crystal; space group; case; functional; remark; result; lab value
CaFe2TeF4; R-3m, No. 166; -; r²SCAN+U; -; volume 15.1 Å³/atom; -
La9Hg3N4; P4/mmm, No. 123; spin polarization neglected; r²SCAN; -; bulk modulus 75 GPa; -
LiCo6SbN2; Fm-3m, No. 225; -; r²SCAN; -; net moment 0.78 μB/atom; -
BiReO4(TeO3); P21; -; HSE06; -; calculated band gap 4.17 eV; -
Li2Cr3S6; C2/m, No. 12; -; PBE; -; "density 3.31 g/cm³; energy above competing phases 27 meV/atom; cohesive energy 3.99 eV/atom; states at Fermi level 0.25 per eV per atom"; -
Ra4Bi3O10; I4/mmm, No. 139; -; r²SCAN; -; volume 18.0 Å³/atom; -
CrVO4; P2/c; -; r²SCAN+U; -; "largest atomic moment 2.34 μB; magnetisation 0.00 T; lead of parallel spins over the best other order -4 meV per magnetic atom"; CrVO4 (Cmcm): ordered moment 2.1 μB (for Cr, 4.2 K)
V2O5; I41, No. 80; -; r²SCAN; -; energy of formation -2.41 eV/atom; V2O5 (Pmmn): formation enthalpy -373 kcal/mol (298 K)
CoPd2Pt2; I4/mmm, No. 139; -; r²SCAN; -; "density 15.30 g/cm³; energy above competing phases -2 meV/atom; cohesive energy 4.97 eV/atom; states at Fermi level 0.89 per eV per atom"; -
Li2MnF4; P21/c, No. 14; -; r²SCAN+U; -; calculated band gap 4.30 eV; -
Cu2Mn3Te4; I-42m, No. 121; -; r²SCAN+rVV10; -; energy of formation -0.26 eV/atom; -
Ni7CuAs; P42/mnm, No. 136; -; PBEsol; -; calculated band gap 0.00 eV; -
Sc2MnAl3; R-3m, No. 166; -; r²SCAN; the magnetic order is undecided; net moment 0.00 μB/atom; -
Hf3InB; Pm-3m, No. 221; -; r²SCAN; -; volume 19.3 Å³/atom; -
As2SeS2; Cmc21, No. 36; -; r²SCAN+rVV10; -; energy of formation -0.13 eV/atom; -
CaHfS3; Pnma; -; HSE06; -; calculated band gap 2.34 eV; -
Fe3Si; Pm-3m, No. 221; -; PBE; -; net moment 1.55 μB/atom; Fe3Si (D0_3, Fm-3m): saturation moment per atom 1.15 μB (polycrystal, 300 K, MPMS magnetometry)
Cs2NaAuF6; P4/mmm, No. 123; -; r²SCAN+rVV10; -; "density 5.60 g/cm³; energy above competing phases 27 meV/atom; cohesive energy 3.53 eV/atom"; -
Mg3TiCo4Ge4; Pm, No. 6; -; r²SCAN; -; net moment 0.00 μB/atom; -
Pb2PtI6; C2/m, No. 12; -; DD-r²SCANH with spin-orbit coupling; -; excess of the least direct gap over the band gap by DD-r2SCANH 0.21 eV; -
RbMnI3; P63/mmc; -; r²SCAN+U; -; net moment 0.00 μB/atom; -
SrCoH3; Pm-3m; -; r²SCAN; -; "largest atomic moment 1.52 μB; magnetisation 0.00 T; lead of parallel spins over the best other order -232 meV per magnetic atom"; -
SrFe2P2; I4/mmm, No. 139; -; PBE; -; volume 16.6 Å³/atom; -
LiPbGaF6; P-31c; -; r²SCAN; -; "density 5.43 g/cm³; energy above competing phases -2 meV/atom; cohesive energy 4.27 eV/atom"; -